Calculated properties

Within PBEsol, ZnSnO3 (R32, No. 155) (at 5 GPa) is found to have a lowest optical phonon at the zone centre (negative if imaginary) of 109.0 cm⁻¹, a mean electronic relative permittivity of 4.754 and a long-wavelength refractive index (mean over directions) of 2.180. Within PBEsol, SnSi5 (P-3m1, No. 164) is found to have a lowest optical phonon at the zone centre (negative if imaginary) of 41.24 cm⁻¹. Within PBE, LuYAl2O6 (Imm2, No. 44) (remark: doubtful) is found to have a lowest optical phonon at the zone centre (negative if imaginary) of 68.97 cm⁻¹. Mo5Ag2 (Fmmm, No. 69) was studied in EAM (force field), where its lowest optical phonon at the zone centre (negative if imaginary) equals 36.64 cm⁻¹.